{"compound": "zinc molybdenum oxide (ZnMoO4)", "space_group": "C2/m, #12", "system": "Kr_{i}^0, 24-site supercell, all Δμ = 0 relative to the elemental phases", "method": "GGA-PBEsol", "formation energy [eV]": 2.34}
{"compound": "Ge3Si", "space_group": "P21/m, #11", "system": "Ge_{Si}^0, Ge-rich case, periodic cell with 32 atoms", "method": "GGA-PBEsol", "formation energy [eV]": 0.08}
{"compound": "Ca2MgAg3Al4", "space_group": "P-4m2, #115", "system": "Al_{Ca}^0, 30-site supercell, all Δμ = 0 relative to the elemental phases", "method": "PET-MAD-S 1.6 (machine-learned potential)", "formation energy [eV]": 1.48}
{"compound": "Ag3CuCo2Sn2", "space_group": "R-3m, #166", "system": "V_{Co}^0, 32-site supercell, all Δμ = 0 relative to the elemental phases", "method": "vdW-DF-C09", "remark": "doubtful: it includes the strain energy of another functional's geometry", "formation energy [eV]": -0.43}
{"compound": "CdZn3S2Te2", "space_group": "P3m1, #156", "system": "V_{Cd}^0, 32-site supercell, all Δμ = 0 relative to the elemental phases", "method": "r²SCAN", "remark": "doubtful", "formation energy [eV]": 3.31}
{"compound": "BaNbAs", "space_group": "P4/nmm", "system": "neutral As vacancy, 48-atom cell, from the pure elements", "method": "BEEF-vdW", "remark": "doubtful: it includes the strain energy of another functional's geometry", "formation energy [eV]": 4.22}
{"compound": "In2GaAlSb4", "space_group": "P-4m2, #115", "system": "In_{Ga}^0, 32-site supercell, all Δμ = 0 relative to the elemental phases", "method": "GGA-PBEsol", "formation energy [eV]": 0.06}
{"compound": "Al4PAsSb2", "space_group": "R3m, #160", "system": "V_{Sb}^0 (site 1 of 2), 32-site supercell, all Δμ = 0 relative to the elemental phases", "method": "GGA-PBEsol", "remark": "doubtful", "formation energy [eV]": 2.90}
{"compound": "MnSb2O6", "space_group": "P-31m", "system": "neutral Mn interstitial, 27-atom cell, from the pure elements", "method": "HSE", "remark": "doubtful: it includes the strain energy of another functional's geometry", "formation energy [eV]": 1.07}
{"compound": "Sc2Cu2Bi", "space_group": "P4/mbm, #127", "system": "V_{Cu}^0, 30-site supercell, all Δμ = 0 relative to the elemental phases", "method": "GAM", "remark": "doubtful: it includes the strain energy of another functional's geometry", "formation energy [eV]": 0.73}
{"compound": "zirconium(I) chloride (ZrCl)", "system": "V_{Zr}^0 in a sheet, Zr-rich case, periodic cell with 36 atoms", "method": "r2SCAN+SOC", "remark": "doubtful: it includes the strain energy of another functional's geometry", "formation energy [eV]": 2.77}
{"compound": "BeHgGeSe4", "space_group": "I-4", "system": "neutral Ge-on-Be antisite, 35-atom cell, from the pure elements", "method": "MACE-MPA-0 (machine-learned potential)", "remark": "doubtful", "formation energy [eV]": 1.58}
{"compound": "Mg2Zn3S4Se", "space_group": "Imm2, #44", "system": "V_{Zn}^0 (site 1 of 3), 30-site supercell, all Δμ = 0 relative to the elemental phases", "method": "r²SCAN", "formation energy [eV]": 4.56}
{"compound": "CrMnFeGa", "space_group": "F-43m, #216", "system": "H_{i}^0, 32-site supercell, all Δμ = 0 relative to the elemental phases", "method": "HSE", "remark": "doubtful: it includes the strain energy of another functional's geometry", "formation energy [eV]": 1.02}
{"compound": "Ca5MnP4", "space_group": "Cm, #8", "system": "V_{Ca}^0 (site 5 of 5), 30-site supercell, all Δμ = 0 relative to the elemental phases", "method": "HSE", "remark": "not the ground state; doubtful: it includes the strain energy of another functional's geometry", "formation energy [eV]": 4.05}
{"compound": "Ba2Ti5O9", "space_group": "P4/mmm", "system": "neutral Ti vacancy (6-fold site), 32-atom cell, from the pure elements", "method": "GGA-PBEsol", "formation energy [eV]": 7.96}
{"compound": "V6IrAu", "space_group": "Pm-3, #200", "system": "Ir_{Au}^0, 32-site supercell, all Δμ = 0 relative to the elemental phases", "method": "optB88-vdW", "remark": "doubtful: it includes the strain energy of another functional's geometry", "formation energy [eV]": -1.91}
{"compound": "La5SnGe2", "space_group": "Fmmm, #69", "system": "V_{Sn}^0, 32-site supercell, all Δμ = 0 relative to the elemental phases", "method": "PET-OMat-S (machine-learned potential)", "formation energy [eV]": 3.10}
{"compound": "lanthanum aluminum germanide (LaAlGe)", "space_group": "P63/mmc, #194", "system": "V_{La}^0 (site 2 of 2), 48-site supercell, all Δμ = 0 relative to the elemental phases", "method": "r2SCAN+SOC", "formation energy [eV]": 3.24}
{"compound": "Cd3ZnS3Te", "space_group": "P1, #1", "system": "V_{Zn}^0 (next to 4 S), 32-site supercell, all Δμ = 0 relative to the elemental phases", "method": "GGA-PBEsol", "formation energy [eV]": 3.38}
{"compound": "SrRuIrO6", "space_group": "P312, #149", "system": "Kr_{i}^0, 27-site supercell, all Δμ = 0 relative to the elemental phases", "method": "GGA-PBEsol", "formation energy [eV]": 4.23}
{"compound": "Sc2Pd5Au5", "space_group": "C2/m, #12", "system": "V_{Pd}^0 (next to 5 Au, 4 Pd and 3 Sc), 36-site supercell, all Δμ = 0 relative to the elemental phases", "method": "r²SCAN", "formation energy [eV]": 1.45}
{"compound": "Pt4Ag5", "space_group": "I4/mmm, #139", "system": "Pt_{Ag}^0 (next to 6 Ag and 6 Pt), Ag-rich case, periodic cell with 27 atoms", "method": "PET-MAD-S 1.6 (machine-learned potential)", "formation energy [eV]": 0.06}
{"compound": "PtCuPS2", "space_group": "Cmc21, #36", "system": "P_{S}^0 (next to 2 Cu and 2 Pt), 30-site supercell, all Δμ = 0 relative to the elemental phases", "method": "GGA-PBEsol", "formation energy [eV]": 0.89}